Computed values

At the r2SCAN level, L12 Fe$_{3}$Ge (+2% [001] uniaxial strain, lateral dimensions fixed) (remark: doubtful) shows a strain energy per atom of 2.484 meV per atom and a σ$_{uniaxial}$ (tensile > 0) of 4.273 GPa.